DFT results

When tetragonal PrFe2Si2 [I4/mmm] is calculated with r²SCAN, the bulk modulus B is 117 GPa.

We ran r2SCAN+SOC on Li5GeP3 [P21/c] and found that its VB spin splitting is 0.00 meV, its valence-band spin-splitting coefficient α is 0.00 eV Å, its conduction band spin-splitting energy is 0.00 meV and its spin-splitting strength α in the conduction band is 0.00 eV Å.

When tetragonal Zn2MnO4 [P4322] is calculated with r2SCAN+U, the total magnetic moment per atom is 0.00 μ_B/atom.

We ran r2SCAN+rVV10 shifted to the HSE06 gap on monoclinic Fr2Rb3H5 [C2/m] and found that its long-wavelength index of refraction is 1.70, its high-frequency dielectric constant is 2.89, its n(589 nm) is 1.76, its zero-frequency electronic birefringence Δn(0) is 0.010, its birefringence value (Δn) at λ = 589 nm is 0.012 and its Abbe number (νd) is 15.